DFT results

A hydrogen interstitial defect in monoclinic TbAs₃S₆ [No. 11] was studied in the study of a defect (r²SCAN+rVV10, against HSE06's band edges), where its E_f(H_i⁺, EF = E_VBM) equals 0.17 eV and its ΔHf of the defect at EF = E_VBM + Eg/2 in its most favorable growth limit equals 0.84 eV. Within r²SCAN, against HSE06's band edges, a hydrogen interstitial defect in tetragonal CuIn₂AsS₂ [No. 119] is found to have an E_f(H_i⁺, EF = E_VBM) of 0.73 eV.